DFT results

- CuMgSb (P6$_{3}$/mmc, hexagonal): vdW-DF-cx lowest optical-branch frequency at the BZ center (negative for an imaginary mode) -103.6 cm^-1
- AgIn$_{4}$Ni (P4/mmm, tetragonal), +1% (001) biaxial strain: r²SCAN length of lattice vector a 3.149 angstrom, unit cell dimension c 12.62 angstrom, mass density 8.309 g/cm3, mean NN distance 2.895 angstrom, shortest Ag–neighbor distance in the first coordination shell 3.056 angstrom, longest Ag bond length in the first coordination shell 3.149 angstrom